GGA-PBEsol run on cubic Ni in Fm-3m finished: lattice constant a = 3.463 Å, density = 9.387 g/cm³, mean distance to the nearest neighbour = 2.449 Å [expt.: a = 3.524 Å (fcc, 298 K), density 8.9 g/cm³ (fcc, 298 K)]
GGA-PBEsol run on ordered In0.5Ga0.5S0.5Se0.5, nanosheet, in-plane ε_xx = ε_yy = +1.5% finished: electron affinity = 4.65 eV
r2SCAN+D3(BJ) run on trigonal ordered In0.25Ga0.75Se0.625S0.375 in P3m1, (0001) plane strained biaxially by -1.5% finished: volume = 23.9 Å³ per atom
GGA-PBEsol run on rhombohedral ScIn2AlO6 in R3 (remark: without LO-TO splitting) finished: top optical phonon = 632 cm⁻¹
PBE0@PBE run on hexagonal CdS in P63mc, P = 1.5 GPa finished: calculated band gap = 2.68 eV [expt.: CdS (zincblende, F-43m) at ambient pressure: band gap 2.53 eV]
SevenNet-l3i5 (machine-learned potential) run on trigonal ordered Ta0.5Nb0.5N in P321 finished: volume = 11.7 Å³ per atom
GGA-PBE run on ordered In0.5Ga0.5Se, nanosheet, uniaxially strained in-plane by -0.8%, normal to a shortest lattice vector (remark: without LO-TO splitting) finished: top optical phonon = 262 cm⁻¹
GGA-PBE run on trigonal ordered Hf0.2Ti0.8Se2 in P-3m1, ε_biax = +1.6% in the (0001) plane, all other strains zero (remark: doubtful: the average over energy may be far from the value at the Fermi level itself, and can even change the other way) finished: density of states within about 0.4 eV of the Fermi level = 0.286 states/eV per atom